Computed values

r2SCAN+rVV10 predicts that the (100) facet of Rb₂HgZn₂GeTe₆ [P2₁] has a γ_surf of 0.13 J m⁻².

PBEsol predicts that PtAu2Al6 [Immm] has a bulk modulus of 122 GPa.

r2SCAN+rVV10 gives Cu(NH₂)₂ [C2/m] a magnetic moment of 0.00 Bohr magnetons per atom.

anisotropic Eliashberg theory in r2SCAN predicts that NbW₂C₃ (niobium tungsten carbide) [P6̄m2] has a Tc within anisotropic Migdal-Eliashberg theory at the r2SCAN level of 3.1 K.

r2SCAN predicts that alpha-strontium carbodiimide has a shear modulus of 17 GPa and a modulus of elasticity in tension of 47 GPa.

Boltzmann equation in r2SCAN predicts that half-Heusler TiNiPb [F4̄3m] (temperature: 300) has an orientation-averaged phonon thermal conductivity at 300 K from r²SCAN Boltzmann transport calculations of 18.76 W/m·K, a minimum over directions of the lattice thermal conductivity κl at 300 K from r2SCAN Boltzmann transport of 18.76 W/m·K, a κph anisotropy ratio (max/min, 300 K, r2SCAN-BTE) of 1.00, a mean relative spectral width of the phonon modes at 300 K from Boltzmann transport theory at the r²SCAN level of 0.30 % and a proportion of κL due to wave-like phonon tunnelling at 300 K (Boltzmann equation, r2SCAN) of 0.00 %.

r2SCAN gives BeSiSb₂ [Pna2₁] a bulk modulus of 62 GPa.

r2SCAN's bands fitted to HSE06's (with spin-orbit coupling) gives HgCd₃Sb₃As₂P₃ [P1] an Eg used (HSE06+SOC) of 0.55 eV.

isotropic Eliashberg theory in r2SCAN gives Pd₂B (palladium boride) [Pnnm] (spin-orbit: if heavy) a Tc (isotropic Migdal–Eliashberg) of 0.0 K.

PBEsol predicts that Ta4GaC4 [I4/m] has a mass per unit volume of 12.89 g/cm³, an energy above the lowest-energy combination of other phases of 330 meV/atom and a total DOS at the Fermi energy of 0.41 per eV per atom.

Meep, on r2SCAN with the gap of HSE06 gives KBa₁₁Ru₄H₂₄O₃F [P4/m] a wire-grid polarisation extinction ratio for 193 nm light of 45.2 dB and an optical transmission through the wire-grid polarizer (WGP) at 193 nm of 27 %.

r2SCAN predicts that MoSiP4 [R3m] has a mass per unit volume of 4.09 g/cm³, an energy above the lowest-energy combination of other phases of 138 meV/atom and a crystal binding energy relative to isolated atoms of 4.20 eV atom⁻¹.

r2SCAN+rVV10 gives the (010) facet of GaTeBr [Pnnm] a γ_surf of 0.12 J m⁻².

r2SCAN+rVV10 predicts that La₂AsTe [R3̄m] has an E_form of -1.91 eV atom⁻¹.

r2SCAN predicts that the (001) facet of chalcopyrite-type zinc tin diphosphide (remark: may be polar) has a γ_surf of 1.06 J m⁻².

r2SCAN, from the Fermi surface predicts that K₄AuO (potassium gold oxide) [Cmcm] has a mean plasma frequency of 1.70 eV.